compound & system & theory & remark & Sn 3d5/2 XPS binding energy referred to the vacuum level of the surface before adsorption and calibrated to a single measured peak [eV] \\
\hline
α-cristobalite SiO2(101) surface with 4.9 single silanol groups per nm² & Sn atom (in C6H20HfN3O3Sn; bonded to O and 3 N) of the adsorbed product of the step Hf-O-H* + Sn(NMe2)4 → Hf-O-Sn(NMe2)3* + HNMe2 (earlier: HfCl4 binds at O-H and loses Cl as HCl, then H2O replaces the grafted group's Cl with OH, releasing HCl (three times)), surface coverage 0.61 nm⁻² & r²SCAN ΔSCF on r²SCAN+rVV10 geometries & its lab check passed, but had no case like this; its calibration, in a metal, may not carry over; the product may have lower forms & 492.39 \\